Simulation summary

We ran DFT-PBEsol on a (001) film of TaMo (around 11 Å thick, {110} surface in the parent cubic setting, substitutional Ti on the outermost Ta sites) and found that its average nearest-neighbour interatomic distance is 2.689 Å, its distance between the outermost atomic planes is 9.011 Å and its first-neighbor distance from a substitutional site to the film's host atoms is 2.754 Å. We ran hybrid DFT (HSE06) on a (110)-oriented surface of tetragonal MgSc3Ru2 (P4/mmm) (t_film = 9.1 Å) and found that its workfunction is 3.8 eV. When Hg replacing In in tetragonal AuAg2In (I-4m2) (substitution level 1/8) is calculated with hybrid DFT (HSE06), the density of states within about 0.4 eV of the Fermi energy is 0.278 states/eV per atom. We ran DFT (LDA) on tetragonal RbLiCdTe2 (I-4m2) and found that its orientationally averaged effective hole mass (harmonic average) is 0.324 mₑ. When a neutral Ti-on-Ta antisite (next to 12 Co and 4 Ta) in TiTa3Co8 (P-4m2) (24-atom cell, from the pure elements) is calculated with r2SCAN+rVV10 (remark: doubtful: it includes the strain energy of another functional's geometry), the E_f is -0.2 eV. We ran hybrid DFT (HSE06) on Nb2TiVS2O6 (Amm2) and found that its calculated E_gap is 0.0 eV. We ran DFT-PBEsol on Pb replacing Ir in orthorhombic IrCuAl2 (Cmme) (12.5% Pb substitution) and found that its density of states within about 0.4 eV of the Fermi energy is 0.280 states/eV per atom. When a neutral Zn antisite on the Cu site in hexagonal CaCu2Zn3 (P6/mmm) (36-site supercell) is calculated with hybrid DFT (HSE06), the density of states within about 0.4 eV of the Fermi energy is 0.368 states/eV per atom. When Al5As2Sb3 (R3m) is calculated with DFT-PBEsol, the V/N is 27 A^3/atom. When Te replacing Se in monoclinic Mg6S5Se (C2/m) (substitution level 1/6) is calculated with WC (remark: doubtful: it includes the strain energy of another functional's geometry), the substitution energy is 1.5 eV. We ran PET-MAD-S 1.6 (machine-learned potential) on tetragonal LaTiSb2 (P4/nmm) and found that its elastic stiffness constant C44 is 38.66 GPa, its Poisson's ratio (Voigt–Reuss–Hill average) is 0.290, its isotropic aggregate VP is 4.060 km/s, its polycrystalline transverse sound velocity is 2.207 km/s and its Debye temperature from elastic wave velocities is 244.7 K. When a (100)-oriented surface of tetragonal TiFePt2 (I4/mmm) (t_film = 5.8 Å) is calculated with DFT-PBEsol (remark: doubtful), the surface energy is 2.7 J m-2. When As replacing vanadium in zircon-type ScVO4 (substitution level 1/8) is calculated with hybrid DFT (HSE06), the a-axis length is 6.769 Å, the length of lattice vector c is 6.100 Å, the avg. dopant–NN distance (4 neighbors) is 1.678 Å and the ΔV_atom/V_atom is -0.154 %. We ran r2SCAN+D3(BJ) on a (100)-oriented surface of orthorhombic V3C (Pmmn) (t_film = 6.2 Å) and found that its calculated E_gap is 0.0 eV. We ran MACE-MPA-0 (machine-learned potential) on the (11-20) surface of NiAl5 (P-3m1) (5.6 Å film) and found that its surface energy is 1.1 J m-2. We ran DFT-PBEsol on a (001)-oriented surface of monoclinic Zn2ZrF8 (C2/m) (t_film = 8.5 Å) and found that its ionization potential is 8.2 eV. We ran DFT-PBEsol on a neutral Cu vacancy (4-fold site) in cubic Cu7BiO12 (Im-3) (40-site supercell) and found that its density of states within about 0.4 eV of the Fermi energy is 0.576 states/eV per atom. We ran DFT (r2SCAN) on the (001) surface of SrPtGe (P213) (13.2 Å film) and found that its density of states within about 0.2 eV of the Fermi energy is 0.368 states/eV per atom. When Si substituting for Al (next to 1 As, 1 Ga and 2 P) in Ga5Al3P5As3 (P1) (1 in 6) is calculated with PBEsol+D3(BJ) (remark: doubtful: it includes the strain energy of another functional's geometry), the substitution energy is 0.8 eV. When the (11-20) surface of Mg3Y2Au4 (P-3m1) (9.5 Å film) is calculated with MS0, the calculated E_gap is 0.0 eV. When a neutral Ta antisite on the Hf site in rhombohedral HfTaC2 (R-3m) (28-site supercell, all Δμ = 0 relative to the elemental phases) is calculated with PET-OMat-S (machine-learned potential), the E_f is 0.9 eV. When a sheet of orthorhombic CdSnSCl2 (Cmcm) (1-layer-thick film) is calculated with r2SCAN+rVV10, the calculated Eg^dir is 3.405 eV. When Cl substituting for Se (site 2 of 4) in a sheet of Hf2ZrTiSe8 (1 in 16) is calculated with DFT (r2SCAN), the a-axis length is 6.453 Å, the lattice parameter b is 7.436 Å, the distance between the outermost atomic planes is 3.193 Å, the avg. dopant–NN distance (3 neighbors) is 2.694 Å and the relative change in area per atom is -0.562 %. We ran DFT-PBEsol on Sb replacing Si in orthorhombic Nb4SiC2 (Cmcm) (substitution level 1/6) and found that its density of states within about 0.4 eV of the Fermi energy is 0.431 states/eV per atom.